DFT results

Cd1 Se5 Sn4 in I4/m, no. 87, (110) facet, slab thickness = 13.2 Å by HISS => ionization energy 4.6 eV
AgHg2InS4 in Cm, (010) surface, 8.2 Å film by DFT-LDA => ionization energy 5.7 eV